Calculated properties

r2SCAN predicts that V5Mo [P4/mmm, No. 123] has an average volume per atom of 13.6 Å³ per atom.